| crystal | symmetry | case | method | long-wave refractive index by independent particles | long-wave birefringence by independent particles |
|---|---|---|---|---|---|
| NaHS | P2_1/m, no. 11 | gap: HSE06, wavelength: 589, thickness: 500 | r2SCAN+rVV10 with independent particles and HSE06's gap, at long wavelengths | 1.82 | 0.025 |
| Lu2ZrO3F4 | C2, no. 5 | gap: HSE06, wavelength: 589, thickness: 500 | r2SCAN with independent particles and HSE06's gap, at long wavelengths | 1.83 | 0.057 |